We ran rev-vdW-DF2 on PbS (Fm-3m) (using the PbSe cell parameters) and found that its Poisson's ratio (Voigt–Reuss–Hill average) is 0.206. When unstrained PbS (Fm-3m) is measured, the Poisson's ratio is 0.28 (300 K, ultrasonic pulse-echo).
When MgS (Fm-3m) (using the MgSe cell parameters) is calculated with r2SCAN meta-GGA, the Poisson's ratio (Voigt–Reuss–Hill average) is 0.178, the polycrystalline longitudinal sound velocity is 6.106 km s⁻¹, the transverse wave speed c_T in a polycrystalline solid is 3.820 km s⁻¹ and the Debye temperature Θ_D from the average sound velocity is 458.5 K.
When Tl2WCl6 (Fm-3m) is calculated with DFT (PBE), the Poisson's ratio (Voigt–Reuss–Hill average) is 0.326, the polycrystalline longitudinal sound velocity is 1.958 km s⁻¹, the transverse wave speed c_T in a polycrystalline solid is 0.994 km s⁻¹ and the Debye temperature Θ_D from the average sound velocity is 108.8 K.
We ran DFT (PBE) on SrS (Fm-3m) (using the SrSe cell parameters) and found that its Poisson's ratio (Voigt–Reuss–Hill average) is 0.161, its polycrystalline longitudinal sound velocity is 4.396 km s⁻¹, its transverse wave speed c_T in a polycrystalline solid is 2.795 km s⁻¹ and its Debye temperature Θ_D from the average sound velocity is 289.9 K.
When Cs2SnBr6 (Fm-3m) (using the Cs2SnI6 cell parameters) is calculated with DFT-LDA, the Poisson's ratio (Voigt–Reuss–Hill average) is 0.095, the polycrystalline longitudinal sound velocity is 1.175 km s⁻¹, the transverse wave speed c_T in a polycrystalline solid is 0.786 km s⁻¹ and the Debye temperature Θ_D from the average sound velocity is 74.87 K.
We ran DFT (PBEsol) on GaAs (P63mc) (using the InAs cell parameters) (remark: doubtful) and found that its Poisson's ratio (Voigt–Reuss–Hill average) is 0.043. In experiments on unstrained GaAs (sphalerite, F-43m), the Poisson's ratio is 0.29.
We ran r2SCAN meta-GGA on Si and found that its Poisson's ratio (Voigt–Reuss–Hill average) is 0.210, its Vickers hardness predicted by an empirical model is 10.48 GPa, its polycrystalline longitudinal sound velocity is 9.033 km s⁻¹, its transverse wave speed c_T in a polycrystalline solid is 5.471 km s⁻¹ and its Debye temperature Θ_D from the average sound velocity is 662.0 K. Measurements on it find a Poisson's ratio of 0.27 (diamond, single crystal, 300 K), a Knoop hardness of 1150 kgf/mm² (diamond, 300 K), a longitudinal speed of sound of 9.05 km/s, a transverse speed of sound of 5.41 km/s and a Debye temperature of 636 K (calorimetric, near 0 K, from T^3 law).
We ran DFT (PBEsol) on rock-salt PbTe (Fm-3m) and found that its Poisson's ratio (Voigt–Reuss–Hill average) is 0.246, its polycrystalline longitudinal sound velocity is 3.133 km s⁻¹, its transverse wave speed c_T in a polycrystalline solid is 1.818 km s⁻¹ and its Debye temperature Θ_D from the average sound velocity is 186.9 K. Experimentally, PbTe (Fm-3m) has a Poisson's ratio of 0.26, a longitudinal speed of sound of 2900 m/s (NaCl type), a transverse speed of sound of 1610 m/s, or 1.61 km/s (rock-salt, ultrasonic) and a Debye temperature of 125 K (cubic, single crystal).
We ran DFT-LDA on cubic perovskite CaSnO3 and found that its Poisson's ratio (Voigt–Reuss–Hill average) is 0.276, its polycrystalline longitudinal sound velocity is 7.421 km s⁻¹, its transverse wave speed c_T in a polycrystalline solid is 4.128 km s⁻¹ and its Debye temperature Θ_D from the average sound velocity is 589.6 K. Experimentally, CaSnO3 (orthorhombic, Pnma) has a longitudinal speed of sound of 6.97 km/s (polycrystal) and a transverse speed of sound of 4.02 km/s (polycrystal).
We ran DFT-LDA on α-Sn and found that its Poisson's ratio (Voigt–Reuss–Hill average) is 0.281, its Vickers hardness predicted by an empirical model is 3.464 GPa, its polycrystalline longitudinal sound velocity is 3.603 km s⁻¹, its transverse wave speed c_T in a polycrystalline solid is 1.987 km s⁻¹ and its Debye temperature Θ_D from the average sound velocity is 203.7 K. In experiments on it, the Debye temperature is 210 K (gray, calorimetric, low-temperature limit). In experiments on Sn (I41/amd), the Knoop hardness is 7.2 kgf/mm² (polycrystal, 25 g load), the longitudinal speed of sound is 3.32 km/s (293 K, isotropic solid) and the transverse speed of sound is 1670 m/s (298 K, rolled). In experiments on Sn (tetragonal, I41/amd), the Poisson's ratio is 0.33 (298 K).
When BaEu3O4 (Pm-3m) is calculated with DFT (PBE), the Poisson's ratio (Voigt–Reuss–Hill average) is 0.248, the polycrystalline longitudinal sound velocity is 4.498 km s⁻¹, the transverse wave speed c_T in a polycrystalline solid is 2.605 km s⁻¹ and the Debye temperature Θ_D from the average sound velocity is 330.3 K.
We ran vdW-DF on Rb2PtH6 (Fm-3m) and found that its Poisson's ratio (Voigt–Reuss–Hill average) is 0.295, its polycrystalline longitudinal sound velocity is 2.487 km s⁻¹, its transverse wave speed c_T in a polycrystalline solid is 1.340 km s⁻¹ and its Debye temperature Θ_D from the average sound velocity is 169.7 K.